First-principles data

r2SCAN+rVV10 gives a 2D form of tungsten disulfide (WS2) (180°-twisted bilayer with S in the hollow position) an interlayer binding energy of the bilayer of 0.309 J/m². DFT (LDA) predicts that a sheet of Ga2SeS (two layers, parallel, S over Se) has an interlayer binding energy of the bilayer of 0.063 J/m². MACE-MPA-0+D3(BJ) (machine-learned potential) gives a 2D form of tin diselenide (SnSe2) (bilayer, 0° twist, Se atop Se) an interlayer binding energy of the bilayer of 0.233 J/m². rev-vdW-DF2 predicts that a 2D form of molybdenum ditelluride (MoTe2) (bilayer, 180° twist, Te on top of Te) has an interlayer binding energy of the bilayer of 0.209 J/m². PBE+D3(BJ) predicts that a 2D form of bismuth(III) selenide (Bi2Se3) (bilayer, 0° twist, Se over deeper-lying Se) has an interlayer binding energy of the bilayer of 0.397 J/m². DFT (LDA) gives a 2D form of boron antimonide (BSb) (180°-twisted bilayer with Sb in the hollow position) an interlayer binding energy of the bilayer of 1.134 J/m². r2SCAN+D3(BJ) gives a 2D form of tin disulfide (SnS2) (bilayer, parallel stacking, S over Sn) an interlayer binding energy of the bilayer of 0.257 J/m². PET-OMat-S+D3(BJ) (machine-learned potential) gives a 2D form of hafnium diselenide (HfSe2) (bilayer, 180° twist, Se on top of Hf) an interlayer binding energy of the bilayer of 0.374 J/m². PBE+D3(BJ) predicts that a 2D form of molybdenum diselenide (MoSe2) (bilayer, parallel stacking, Se above a hollow site) has an interlayer binding energy of the bilayer of 0.529 J/m². r2SCAN+D3(BJ) gives a sheet of PbHgTe2 (two layers, turned 180°, Te over Te) an interlayer binding energy of the bilayer of 0.145 J/m². rev-vdW-DF2 gives a 2D form of SnBiSbS4 (two monolayers stacked with a 180° twist, sulfur above deeper-lying sulfur) an interlayer binding energy of the bilayer of 0.296 J/m². PET-OMAD-S+D3(BJ) (machine-learned potential) predicts that a sheet of InSe (two layers, parallel, Se over Se) has an interlayer binding energy of the bilayer of 0.318 J/m².